[HSE06 hybrid DFT] monoclinic HfO2, Cu interstitial complexed with a Ba dopant on a Hf site, charge +1, spin 1, about C1 symmetry, nucleus: O with 1 Cu at 1.93 Å and 3 Hf at 2.11 to 2.22 Å, 1.93 Å from the atom with the most spin: net p spin on the atom (in its PAW sphere) = 0.078 electrons
[rev-vdW-DF2] bare Al(111), ordered monolayer of the sulfonic acid C10H5F17O3S (R-SO3H → RSO3* + ½ H2, R = 1H,1H,2H,2H-perfluorodecyl), 3.63 molecules per nm², 1 per cell (remark: not checked against measurements): work function of the uncoated surface = 4.27 eV
[RPBE//r2SCAN+rVV10] α-cristobalite SiO2(101) with 4.9 NH2 per nm², etch step (*O)3Si(NH2) + HF(g) + HF(g) → (*O)2SiF(NH2) + *OH + HF(g) (HF breaking the Si-O back bond, with a second HF as the proton's relay), 1.63 nm² cell (remark: r2SCAN+rVV10 missed its lab check on barriers; a better way to the gas may need less; a higher saddle may lie on the way; the surface is metastable, as it has a lower form): overall barrier (largest rise from any state to a later one, desorption included) = 1.91 eV
[r2SCAN+rVV10] O dangling bond (backed by one Si) with added H near the interface of amorphous SiO2 on monolayer MoS2, 1.5 Å into the amorphous SiO2 from interface 1 (remark: one site in one model; a lower structure may be missing; the same calculation in HSE06 missed its lab check): passivation reaction energy (negative if exothermic) exchanging atoms with H2 molecules (Fermi level at mid-gap of monolayer MoS2) = -1.93 eV
[r2SCAN on r2SCAN+rVV10 geometries] bare Ir(111), O atom (in C10H9Co2O4; bonded to C; O-C 1.14 Å; one of 2 alike) of reacted dicobalt hexacarbonyl tert-butylacetylene (split into C10H9Co2O4 (on Ir), 2 × CO (on Ir) and H (on Ir)), coverage 0.63 per nm² (remark: other products may be lower; a charge-transfer final state, so the main line may lie higher): Bader charge of O (with the core hole, counting its charge) = -0.70 e, adsorbate's gain of Bader electrons with the core hole (which overstates the charge transfer) = 0.91
[LAK on r2SCAN geometries] non-crystalline In–Ga–Zn oxide with [In]:[Ga]:[Zn] = 1:1:2, In atom (with a share of the trapped electrons; neighbours O at 2.17, 2.19, 2.25, 2.43 and 2.57 Å; nearest metal Zn at 2.69 Å; 1.89 Å from the defect) at an O vacancy (charge 0; the missing O was bonded to 2 In and 2 Zn; nearest metals Zn at 1.6 Å, In at 1.9 Å, In at 2.4 Å, Zn at 2.6 Å and Ga at 3.3 Å) (remark: such values missed their lab check, which had only other elements; a learned potential made the glass): quadrupole coupling C_Q of ¹¹⁵In = -134 MHz, field-gradient asymmetry η = 0.77
[r2SCAN ΔSCF on r2SCAN+rVV10 geometries] clean (001)-oriented C54 TiSi2 surface, C atom (bonded to 2 Si and 3 Ti of the surface) of reacted CF (split into C (on Si and Ti) and F (on Ti)), coverage 0.64 per nm² (remark: its lab check passed, but had no case like this; the thin slab distorts; the surface is metastable, as it has a lower form; other products may be lower): core-level C 1s binding energy (from the Fermi level, calibrated to one measured line) = 282.64 eV
[r2SCAN meta-GGA] wurtzite ZnO with Na on 16.7% of the cation sites and In on 16.7% of the cation sites, stress-free, one quasi-random Zn32Na8In8O48 cell (remark: not checked against measurements; the gap is narrow, which makes responses unsure): electromechanical coupling kt² = 16.1 %
[r2SCAN meta-GGA] non-crystalline In–Ga–Zn oxide with [In]:[Ga]:[Zn] = 2:1:1, O atom (bonded to 4 In; 2.79 Å from the defect) at an O vacancy with one H 2.6 Å away (charge -1; as H on metal; the missing O was bonded to 2 In and 2 Zn; the metals nearest to the vacant site are Zn at 1.6 Å, In at 1.9 Å, In at 2.1 Å, Zn at 2.5 Å and Zn at 3.5 Å) (remark: not checked against measurements; a learned potential made the glass; metals trap two of the electrons, and in HSE06 such forms are almost never as stable as charge +1; without the cell's charged background, about 0.2 eV higher per unit of positive charge; with the core hole its sign may differ): initial-state O 1s binding-energy shift (relative to its element's mean in the defect-free film) = 0.04 eV, initial-state O 1s binding-energy shift (relative to the same atom without the defect) = 0.06 eV
[vdW-DF2] Zr(NMe2)4 adsorbed on bare TiN(111), ending in Ti, coverage 0.68 per nm², reacted: split into ZrC8H22N4 (on Ti) and 2 × H (on Ti), 2 C-H bonds opened (remark: the same calculation in r2SCAN+rVV10 missed its lab check; other products may be lower): reactive adsorption energy from the gas (negative if exothermic) = -5.91 eV
[ωB97M-V/SMD//B3LYP-D4] 2nd TS of Ge-Se scission in GeSe wet etching (etchant HCl, water solvent, cluster model GeH2(OH)-SeGeH3), 3 further explicit waters, etchant at 1 mol/L, its parts already together, associative path; at this point: Ge-Se breaks: Ge-Se Wiberg bond order (bond to the leaving group) = 0.06, intrinsic atomic orbital charge on the central Ge = 1.00 e, intrinsic atomic orbital charge on the leaving Se = -0.82 e
[r2SCAN+rVV10] isolated slab with 8 metal-atom layers built from bulk P42/nmc Hf0.5Zr0.5O2 in the (100) orientation, indexed on a 3.6 × 3.6 × 5.2 Å cell, Hf and Zr in alternate planes, with 1 NH3 taken up on each face per 37 Å² cell (remark: not checked against measurements; it may have no barrier to the lower form; sensitive to the arrangement of H; only metastable; the k-mesh can miss a band edge): electron affinity (from the bulk band edge, mean of both faces) = 1.52 eV
[r2SCAN ΔSCF] non-crystalline In–Ga–Zn oxide with [In]:[Ga]:[Zn] = 3:2:1, In atom (with a share of the trapped electrons; neighbours O at 2.17, 2.18, 2.18 and 2.33 Å; nearest metal Ga at 2.68 Å; 1.81 Å from the defect) at an O vacancy (charge 0; the missing O was bonded to 1 In, 2 Ga and 1 Zn; nearest metals Ga at 1.8 Å, In at 1.8 Å, Zn at 2.5 Å, Ga at 2.5 Å and Ga at 3.5 Å) (remark: not checked against measurements; a learned potential made the glass): core-level In 3d binding-energy shift (relative to its element's mean in the defect-free film) = -0.07 eV
[binary-encounter-Bethe (BEB) theory on G0W0 levels//ωB97X-D3(BJ)] gaseous SiH3(dmp), name: (3-dimethylaminopropyl)silane (remark: not checked against measurements): total electron-impact ionization cross section at 70 eV = 21.8 Å², total electron-impact ionization cross section at 100 eV = 21.0 Å², total electron-impact ionization cross section at 200 eV = 16.3 Å², total electron-impact ionization cross section at 500 eV = 9.40 Å², total electron-impact ionization cross section at 1000 eV = 5.65 Å²
[r2SCAN+rVV10//rev-vdW-DF2] reaction dmap* → CH3N(CH3)CH2C(CH3)O* + H* on Al/Ni-terminated NiAl(110) precovered with 6.4 O per nm², 0.94 nm² cell, dmap: 1-dimethylamino-2-propoxide (remark: the same calculation in rev-vdW-DF2 missed its lab check on clean surfaces' barriers; the barrier may be too high, as the path starts above the reactants' lowest state; the surface itself rearranges; the search may have missed a lower arrangement of the layer): activation barrier from the adsorbed reactant = 1.60 eV, energy of the transition state less that on the clean surface, both relative to the gas = -0.34 eV
[r2SCAN (VASP)] AlN (F-43m, #216), Sb_N at the ISF on the (111) plane, charge 0 (remark: not checked against measurements): segregation energy (on the site nearest the fault plane, negative if bound) = 0.352 eV, segregation energy (on the lowest site near the fault, negative if bound) = -0.142 eV
[TASK] In substituting for Hf near the a-HfO2/a-In3GaZn2O8 interface, 2.1 Å into the amorphous HfO2 from interface 1, at a site bonded to 8 O (remark: one site in one model; involves a charge at which the stack's own anions bond to each other; the same calculation in HSE06 missed its lab check): effective correlation energy U (charge 0) = -0.33 eV
[r2SCAN+rVV10 on rescaled r2SCAN geometries] RhSi (Pnma, #62), bound Cl–vacancy pair, with the vacancy on the Rh site,, Cl next to 4 Si and 1 Rh (remark: not checked against measurements): binding energy of interstitial Cl to the vacancy (positive if they attract, without zero-point energy) = 3.84 eV, binding energy of interstitial Cl to the vacancy (positive if they attract, with zero-point energy from r2SCAN) = 3.84 eV
[PBEsol on r2SCAN+rVV10 geometries] perovskite SrHfO3 with 4 Hf replaced by Sn in a supercell of 8 formula units, one quasi-random cell, stress-free, space group P-1, pseudocubic axes a ≤ b ≤ c (remark: not checked against measurements): mean Born effective charge of Sn along a = 4.40 e, mean Born effective charge of Sn along b = 4.38 e, mean Born effective charge of Sn along c = 4.40 e, mean Born effective charge of O along a = -2.49 e, mean Born effective charge of O along b = -2.51 e, mean Born effective charge of O along c = -2.50 e
[r2SCAN on r2SCAN+rVV10 geometries] Ru(0001)-(1×1)-H with H in all fcc hollows, Si atom (bonded to 3 O and C) of intact adsorbed (3-aminopropyl)triethoxysilane, coverage 0.63 per nm² (remark: at best metastable, as a reacted form is lower): Bader charge of Si (ground state) = 3.09 e
[r2SCAN meta-GGA] amorphous Ga-Zn-O with Ga:Zn = 1:1, O atom (bonded to 1 Ga and 3 Zn; 2.87 Å from the defect) at an O vacancy holding one H (charge +1; as H on metal; the missing O was bonded to 2 Ga and 1 Zn; nearest metals Ga at 1.8 Å, Zn at 2.1 Å, Ga at 2.8 Å, Zn at 2.9 Å and Ga at 3.2 Å) (remark: such values missed their lab check; a learned potential made the glass; the sign means little, as η is near 1): quadrupole coupling C_Q of ¹⁷O = -4.09 MHz, field-gradient asymmetry η = 0.96
[HISS + transition-state theory with a kT/h prefactor] oxygen vacancy near the interface between amorphous Al2O3 and ZnO(11-20), 5.3 Å into the amorphous Al2O3 from interface 1, total charge +2, reaction: H in the O vacancy + H on a nearby anion → the vacancy + H2 (remark: one path at one site in one model; not checked against measurements): log10 of the zero-point-corrected reverse rate per second (at 125 °C) = 0.3, log10 of the zero-point-corrected reverse rate per second (at 400 °C) = 5.7
[transition-state theory on r2SCAN+rVV10] Ge(111) with a monolayer of H (one on each outermost Ge atom), etch step (*Ge)SiH2F + HCl(g) → *GeH + SiH2ClF(g) (HCl breaking the last Si-Ge back bond), 1.25 nm² cell (remark: this method missed its lab check on barriers): log10 of the rate of crossing the barrier in s⁻¹ (from the gas at 1 Torr, per free site, 25 °C) = -12.6, log10 of the rate of crossing the barrier in s⁻¹ (from the gas at 1 Torr, per free site, 250 °C) = -6.2, log10 of the rate of crossing the barrier in s⁻¹ (from the gas at 1 Torr, per free site, 600 °C) = -2.7, log10 of the rate constant of crossing the barrier in s⁻¹ (from the adsorbed state, 25 °C) = -6.6, log10 of the rate constant of crossing the barrier in s⁻¹ (from the adsorbed state, 250 °C) = 1.0
[rev-vdW-DF2] MoI4 adsorbate on Si-terminated Mo3Si(110) bearing 17.7 Mo atoms nm⁻², 1.35 nm² cell (remark: an adsorbed state may be short-lived; it may split as it lands): net Bader charge on the adsorbate = -1.31 e, work function change on adsorption = -0.12 eV, highest harmonic wavenumber of the adsorbate = 219 cm-1
[HSE06 on r2SCAN geometries] ZrO2 (P21/c, #14), baddeleyite structure, axes a < b < c, β = 99°, in shear on (110) along [001], other stresses relaxed (remark: the same calculation in r2SCAN missed its lab check): ideal shear strength (estimated at r2SCAN's peak strain) = 9.41 GPa
[r2SCAN+rVV10] a shorted capacitor of wurtzite Al0.67Sc0.33N (0001) between W(110) electrodes, 8 cation planes thick, ordered alloy with zigzag chains of the rarer cation, bcc W strained to fit the film, abrupt single-domain model, with 1/3 N added for each outermost cation at its top interface, polarized away from the top interface, planes counted from the interface that the polarization points away from (remark: not checked against measurements): density of states at the Fermi level in cation plane 7 = 0.0095 per eV per cation, density of states at the Fermi level in cation plane 8 = 0.044 per eV per cation
[r2SCAN+rVV10] rutile TiO2 with 2 Y for Ti and 1 Mo for Ti in 16 formula units, lowest arrangement found, stress-free, space group P1, the ideal rutile cell's axes a ≤ b (remark: not checked against measurements; the rutile cell is partly reconstructed; the rutile cell can't hold a distortion that may lower it): lattice constant a = 4.630 Å, lattice constant b = 4.658 Å, lattice constant c = 3.037 Å, volume per formula unit = 32.75 Å³, largest deviation of a cell angle from 90° = 1.0 degrees
[B3LYP-D4/C-PCM] aqueous CH3C(O)OOH oxidation of Si-C in Si(OH)2F-CH3, a cluster model for low-k organosilicate glass, 3 further explicit waters, etchant at 1 mol/L, multistep oxidation (remark: this method missed its lab check; B3LYP-D4 and ωB97M-V disagree, so the saddle may be misplaced): Gibbs energy rise at 25 °C (between the two points that set ωB97M-V's barrier) = 116.9 kJ/mol
[harmonic transition-state theory on rev-vdW-DF2] reaction Ni(EtCp)2* → Ni(EtCp)* + (EtCp)* on Ni/Si-terminated NiSi(111) precovered with 3.9 I per nm², 1.54 nm² cell (remark: this method missed its lab check on clean surfaces' barriers; the barrier may be too high, as the path starts above the reactants' lowest state; any barrier to entering the layer is left out; may be too fast, as any rise to the separated fragments isn't counted): log10 of the reaction probability per collision from the gas (300 °C, if the layer doesn't block it) = -5.2
[r2SCAN+rVV10] amorphous InGaZnO4 with a surface OH density of 6.9 nm⁻², surface O atom (bonded to Ga and In, and to Sn of the adsorbate; 0.3 Å below the adsorbate-free surface's top heavy atom) beside the adsorbed product of the step O-Sn(NMe2)3* + H2O → O-Sn(NMe2)2(OH)* + HNMe2 (earlier: Sn(NMe2)4 binds at O-H and loses NMe2 as HNMe2), coverage 0.86 per nm² (remark: one small patch, and a learned potential made the glass; the surface is metastable, as it has a lower form; the product may have lower forms): bond length O-Ga = 1.88 Å, bond length O-In = 2.04 Å, bond length O-Sn (to the adsorbate) = 2.15 Å
[rev-vdW-DF2] the reaction Si2H6* → SiH3SiH2* + H* on Si-terminated CoSi2(111) precovered with 1.8 PF3 per nm², 1.12 nm² cell (remark: this method missed its lab check on clean surfaces' barriers; an adsorbed state may be short-lived; the barrier may be far too high, as the top wasn't joined to the reactant; no saddle, as the path falls straight to the products): energy of the proposed path's top above the separately adsorbed products = 1.19 eV
[r2SCAN + transition-state theory with a kT/h prefactor] V_O near the nitrided SiO2/polar-face 4H-SiC interface, 0.6 Å into the amorphous SiO2 from interface 2, the C face, (000-1), of 4H-SiC against nitrided SiO2, total charge 0, reaction: Si-C + H2 → Si-H + H-C (remark: one path at one site in one model; may include a change elsewhere in the stack; not checked against measurements): log10 of the zero-point-corrected reverse rate per second (at 125 °C) = -15.6, log10 of the zero-point-corrected reverse rate per second (at 400 °C) = -3.7